Compound	Case	Functional	Result
CH2C(CH)CH2* on Si-terminated t-WSi2(112)	-	rev-vdW-DF2	q_Bader(ads) -1.75 e; adsorbate-induced work function change, one adsorbate per 1.24 nm² -0.35 eV; largest harmonic frequency of the adsorbed species 3068 cm-1
SiH2I on CoSi2(111) with Si termination and an I precoverage of 6.3 per nm²	A = 1.12 nm²	rev-vdW-DF2	q_Bader(ads) -0.07 e; adsorption-induced work function change 0.12 eV; largest harmonic frequency of the adsorbed species 2162 cm-1
N2H4 adsorbed on Ru(0001) precovered with 0.6 cymene per nm²	1.59 nm² cell, cymene: p-cymene	rev-vdW-DF2	q_Bader(ads) 0.14 e; adsorption-induced work function change -0.63 eV; largest harmonic frequency of the adsorbed species 3349 cm-1
CHCHCHCH/Mo(110)	-	rev-vdW-DF2	q_Bader(ads) -1.55 e; adsorbate-induced work function change, one adsorbate per 1.12 nm² -0.45 eV; largest harmonic frequency of the adsorbed species 3036 cm-1